Simulation summary

## parallel bilayer of Sb2Te3 in AbCaB AbCaB stacking, anion positions in capital letters, lowest atomic plane first
rev-vdW-DF2 results
remark: not checked against measurements; sensitive to the choice of valence shells
energy relative to AbCaB CaBcA stacking: 49.84 meV per unit cell
vertical separation between the closest atomic planes of neighboring layers: 3.059 angstrom

## parallel bilayer of Bi2SeTe2 in AbCaB BcAbC stacking, anion positions in capital letters, lowest atomic plane first
r2SCAN+rVV10 results
remark: not checked against measurements
energy relative to AbCaB CaBcA stacking: 118.08 meV per unit cell
vertical separation between the closest atomic planes of neighboring layers: 4.013 angstrom